Compound & System & Theory & Remark & Result \\
\hline
gas-phase reaction RuCp(allyl)(CO) + NH3 → Ru(allyl)(NH2)(CO) + CpH & - & PBE0-D3(BJ) & not checked against measurements & molar enthalpy of reaction, Δ_rH_m, at 298 K 216.0 kJ mol⁻¹; entropy change of the reaction at 298 K and 1 bar 40 J/(mol K) \\
the gas-phase reaction Si(CH3)3(OC(CH3)(CHC(CH3)(O))) → Si(CH3)(OC(CH3)(CHC(CH3)(O))) + C2H6 & - & rev-vdW-DF2//PBE0-D3(BJ) & not checked against measurements & 298 K enthalpy of reaction 122.1 kJ mol⁻¹ \\
gas-phase reaction WOBr4 → WBr4 + O & - & RPBE//PBE0-D3(BJ) & not checked against measurements & 298 K enthalpy of reaction 592.4 kJ mol⁻¹ \\
gas-phase reaction WO2I2 + NH3 → WO2I(NH2) + HI & - & ωB97M(2)//PBE0-D3(BJ) & not checked against measurements & molar enthalpy of reaction, Δ_rH_m, at 298 K 40.9 kJ mol⁻¹ \\
gas-phase reaction Rh(cod)Cp → Rh(cod) + Cp & cod: 1,5-cyclooctadiene & ωB97M-V//PBE0-D3(BJ) & not checked against measurements; unsure, as CCSD(T) disagrees & 298 K enthalpy of reaction 388.5 kJ mol⁻¹ \\
gas-phase reaction Al(CH3CH(CH2)CH3)2(EtCp) → Al(CH3CH(CH2)CH3)2 + EtCp & - & r2SCAN+rVV10//PBE0-D3(BJ) & not checked against measurements & 298 K enthalpy of reaction 317.4 kJ mol⁻¹ \\
the gas-phase ligand exchange SnCl4 + SiH2Cl2 → SnHCl3 + SiHCl3 & - & ωB97M-V//ωB97X-D3(BJ) & not checked against measurements & H(products) − H(reactants) at 298 K -27.3 kJ mol⁻¹; Gibbs free energy change for the reaction at 100 °C and 1 bar -30.3 kJ mol⁻¹; Gibbs free energy change for the reaction at 200 °C and 1 bar -31.5 kJ mol⁻¹; Gibbs free energy change for the reaction at 300 °C and 1 bar -32.7 kJ mol⁻¹; Gibbs free energy change for the reaction at 400 °C and 1 bar -34.1 kJ mol⁻¹ \\
gas-phase reaction SiH3(iPr) → SiH2 + C3H8 & - & ωB97M(2)//PBE0-D3(BJ) & - & molar enthalpy of reaction, Δ_rH_m, at 298 K 219.1 kJ mol⁻¹ \\
gas-phase reaction Al(N(CH3)2)(CH3)2 → Al(CH3)2 + N(CH3)2 & - & optB88-vdW//PBE0-D3(BJ) & not checked against measurements & 298 K enthalpy of reaction 375.7 kJ mol⁻¹ \\
gas-phase reaction MoOI3 → MoI3 + O & - & RPBE//PBE0-D3(BJ) & not checked against measurements & 298 K enthalpy of reaction 625.3 kJ mol⁻¹ \\
addition reaction MoO2Br2 + H2 → MoH(O)(OH)Br2 in the gas phase & - & r2SCAN-D4//ωB97X-D3(BJ) & not checked against measurements & H(products) − H(reactants) at 298 K 57.3 kJ mol⁻¹ \\
gas-phase reaction MoOF4 + Si(NH2)4 → MoO(NHSi(NH2)3)F3 + HF & second reactant: a molecular model of an amino group; surface modeled: silicon nitride & r2SCAN-D4//ωB97X-D3(BJ) (ωB97X-V for some structures) & not checked against measurements; the new group bends back onto the metal, which a surface may not allow & H(products) − H(reactants) at 298 K -8.8 kJ mol⁻¹ \\
gas-phase reaction PH2(hmds) → PH + SiMe3(NHSiMe3) & hmds: bis(trimethylsilyl)amido & ωB97M-V//PBE0-D3(BJ) & not checked against measurements & molar enthalpy of reaction, Δ_rH_m, at 298 K 207.9 kJ mol⁻¹; reaction Gibbs free energy at 298 K and 1 bar 158 kJ mol⁻¹; reaction Gibbs free energy at 500 K and 1 bar 124 kJ mol⁻¹; reaction Gibbs free energy at 700 K and 1 bar 91 kJ mol⁻¹ \\
gas-phase reaction InMe2(OMe) → InHMe2 + HCHO & - & r2SCAN-D4//PBE0-D3(BJ) & not checked against measurements & molar enthalpy of reaction, Δ_rH_m, at 298 K 138.2 kJ mol⁻¹ \\
the gas-phase insertion Si(CH3)3(N(CH3)2) + SiH2 → CH3N(CH3)Si(CH3)2SiH2CH3 & - & PW6B95-D3(BJ)//ωB97X-D3(BJ) & - & H(products) − H(reactants) at 298 K -220.1 kJ mol⁻¹ \\
gas-phase conversion of MoO2F2 to MoO2(NH2NH)F via protonolysis by N2H4 with release of HF & - & PBE0-D3(BJ)//ωB97X-D3(BJ) & the same calculation in ωB97M-V missed its lab check on transition metals' reaction enthalpies & H(products) − H(reactants) at 298 K 11.7 kJ mol⁻¹ \\
gas-phase reaction SnMe3(NHEt) → SnMe3(NH2) + C2H4 & - & ωB97M-V//PBE0-D3(BJ) & not checked against measurements & molar enthalpy of reaction, Δ_rH_m, at 298 K 62.5 kJ mol⁻¹; reaction Gibbs free energy at 298 K and 1 bar 15 kJ mol⁻¹; reaction Gibbs free energy at 500 K and 1 bar -19 kJ mol⁻¹; reaction Gibbs free energy at 700 K and 1 bar -53 kJ mol⁻¹ \\
gas-phase reaction Ta(NEt2)5 → TaH(NEt2)4 + EtN=CHMe & - & ωB97M(2)//PBE0-D3(BJ) & not checked against measurements & molar enthalpy of reaction, Δ_rH_m, at 298 K 122.7 kJ mol⁻¹ \\
the gas-phase reaction TiCp2Me2 + NH3 → TiCpMe2(NH2) + CpH & - & ωB97M(2)//PBE0-D3(BJ) & not checked against measurements & molar enthalpy of reaction, Δ_rH_m, at 298 K 89.3 kJ mol⁻¹ \\
gas-phase insertion reaction of SiH2 with Si2H6 giving Si3H8 & - & CCSD(T)//ωB97X-D3(BJ) & - & H(products) − H(reactants) at 298 K -228.9 kJ mol⁻¹ \\
the gas-phase reaction B(NEtMe)3 + HF → BF(NEtMe)2 + HNEtMe & - & r2SCAN-D4//PBE0-D3(BJ) & not checked against measurements & molar enthalpy of reaction, Δ_rH_m, at 298 K -69.2 kJ mol⁻¹ \\
gas-phase reaction Ru(C6H6)(chd) → Ru(chd) + C6H6 & chd: 1,3-cyclohexadiene & r2SCAN-D4//PBE0-D3(BJ) & not checked against measurements & 298 K enthalpy of reaction 307.2 kJ mol⁻¹ \\
gas-phase reaction AlBr2Cl → AlBr2 + Cl & - & PBE0-D3(BJ) & not checked against measurements & 298 K enthalpy of reaction 462.1 kJ mol⁻¹; ΔrS(298 K, 1 bar) 133 J/(mol K) \\
gas-phase reaction Al(CH3CH(CH2)CH3)2(CH3O) → Al(CH3O) + CH3CH(CH3)CH2CH2CH(CH3)CH3 & - & CCSD(T)//PBE0-D3(BJ) & not checked against measurements & 298 K enthalpy of reaction 75.7 kJ mol⁻¹ \\